compound & case & theory & remark & result \\
\hline
thermal ALD cycle IrCl3 / purge / HCHO / purge for Ir on Ir(111) & doses: 10 Pa for 2 s then 100 Pa for 10 s, with 5 s purges & a mean-field microkinetic model on optB88-vdW//rev-vdW-DF2 (worse than guessing on published processes) & this model missed its lab check; unlimited, CVD-like growth from an endless supply of gas & net GPC (Ir, 300 °C) 22 atoms/nm² \\
bare CoO(100) & ligand transfer O* + Hhfac → O-H* + hfac*, which hands hfac to a top Co atom (originally bonded to 5 O), 1.42 nm² cell & r2SCAN+rVV10 & a structure isn't fully relaxed & zero-point energy correction to the reaction energy, from separated reactants to product -0.02 eV \\
reaction Al(EtCp)(CH3)* → Al(EtCp)* + CH3* on Al-terminated RuAl(100) & - & harmonic transition-state theory on optB88-vdW//rev-vdW-DF2 & the same calculation in rev-vdW-DF2 missed its lab check on barriers & base-10 logarithm of the forward reaction rate constant in s⁻¹ at 200 °C 0.0; base-10 logarithm of the forward reaction rate constant in s⁻¹ at 300 °C 2.3; base-10 logarithm of the forward reaction rate constant in s⁻¹ at 400 °C 4.0; log10 of the reverse reaction rate per site in s⁻¹ at unit coverages and 300 °C 4.9 \\
amorphous In-Ga-Zn oxide (In:Ga:Zn = 1:3:2) & O atom (bonded to 2 Ga and 1 Zn; 2.64 Å from the defect) at an O vacancy (charge +2; the missing O was bonded to 2 In and 1 Ga; nearest metals Ga at 2.0 Å, Ga at 2.4 Å, In at 2.4 Å, In at 3.0 Å and Ga at 3.0 Å) & DFT (r2SCAN) & not checked against measurements; a learned potential made the glass; includes a lasting rearrangement of the glass; without the cell's charged background, about 0.2 eV higher per unit of positive charge; with the core hole its sign may differ & initial-state O 1s core-level shift (CLS) from the mean O binding energy in the defect-free film -0.40 eV; initial-state oxygen 1s core-electron binding energy minus that of the same atom without the defect 0.16 eV \\
silanol-terminated SiO2(101) in the α-cristobalite structure, α_OH = 4.9 OH/nm² (single silanols only) & reaction O-Hf(C5H5)(OH)2* + H2O → O-Hf(OH)3* + CpH (co-reactant's ligand exchange; following O-H* + HfCp(NMe2)3 → O-Hf(C5H5)(NMe2)2* + HNMe2 and then O-Hf(C5H5)(NMe2)2* + H2O → O-Hf(C5H5)(NMe2)(OH)* + HNMe2 and then O-Hf(C5H5)(NMe2)(OH)* + H2O → O-Hf(C5H5)(OH)2* + HNMe2; the grafted Hf is bonded to one O of the surface), periodic surface cell, 1.63 nm² & transition-state theory on HSE06-D3(BJ)//r2SCAN+rVV10 & r2SCAN+rVV10 missed its lab check on barriers; a higher saddle may lie on the way & common logarithm of the rate constant in s⁻¹ for the adsorbed reactant to cross the barrier at 300 °C 1.9; common logarithm of the rate constant in s⁻¹ for the adsorbed reactant to cross the barrier at 400 °C 3.6 \\
gaseous TaH2 & name: tantalum dihydride & CCSD(T)//ωB97X-D3(BJ) & not checked against measurements; a ground state's spin is unsure; not a one-electron transition, so may not be a spectrum's first strong band & vertical detachment energy (VDE) of the anion 1.06 eV \\
a-InGaZnO4 cooled at a rate of 3 × 10¹² K/s & O atom (neighbours Ga at 2.00 Å (which has 5 O), Zn at 2.10 Å (4 O), In at 2.14 Å (5 O), In at 2.43 Å (6 O); 1.91 Å from the defect) at an O vacancy (charge +2; the missing O was bonded to 2 In and 2 Ga; nearest metals Ga at 2.0 Å, Ga at 2.3 Å, In at 2.5 Å, In at 2.5 Å and Ga at 3.0 Å) & DFT (r2SCAN) & such values missed their lab check; a learned potential made the glass & ¹⁷O C_Q 2.12 MHz; EFG asymmetry parameter η 0.42 \\
SiHN(CH3)2* → SiN(CH3)2* + H* on Mo(111) & - & RPBE//rev-vdW-DF2 & not checked against measurements & reaction energy E_rxn, non-interacting separate adsorbates -0.29 eV \\
amorphous Si3N4 with 4.3×10¹⁴ cm⁻² NH2 and 4.3×10¹⁴ cm⁻² NH & reaction [C4H7O]H* + RuO4 → [C4H7O]ORuO2(OH)* at a full inhibitor layer of butanal (bound by butanal → C4H8O*; 0.9 per nm²), simulation cell cross-section 1.16 nm² & r2SCAN+rVV10 & one patch of a glass that a learned potential made; the slab has a lower form & atoms-in-molecules (AIM) charge of the reacting C atom at the transition state 1.04 e; atoms-in-molecules (AIM) charge of the reacting H atom at the transition state 0.21 e \\
gaseous WO2H⁺ & singlet, cation of: hydridodioxotungsten & ωB97X-D3(BJ) & - & ω_1 (harmonic, 6 modes in ascending order) 403 cm-1; ω_2 (harmonic, 6 modes in ascending order) 613 cm-1; ω_3 (harmonic, 6 modes in ascending order) 745 cm-1; ω_4 (harmonic, 6 modes in ascending order) 1089 cm-1; ω_5 (harmonic, 6 modes in ascending order) 1156 cm-1; ω_6 (harmonic, 6 modes in ascending order) 2141 cm-1 \\
a-InGaZnO (In:Ga:Zn = 3:1:1) & 14 Ga atoms, melt-quench model no. 2, without defects & r2SCAN with semicore states & such values missed their lab check; a learned potential made the glass & avg. ⁷¹Ga QCC magnitude (C_Q, all sites) 17.2 MHz; magnitude of the ⁷¹Ga quadrupole coupling constant C_Q averaged over the 7 atoms with 4 O nearest neighbors 21.0 MHz; magnitude of the ⁷¹Ga quadrupole coupling constant C_Q averaged over the 7 atoms with 5 O nearest neighbors 13.3 MHz \\
t-phase (P42/nmc) HfO2 with Al and Ce dopants on 12.5% and 6.25% of the cation sites and compensating vacancies on 3.12% of the O sublattice & cell and ions relaxed to zero stress, single Hf26Al4Ce2O62 SQS cell & r2SCAN+rVV10 & the tetragonal cell is distorted, and is tetragonal only on average & O effective coordination number 3.1; average first-shell bond length of O 2.083 angstrom \\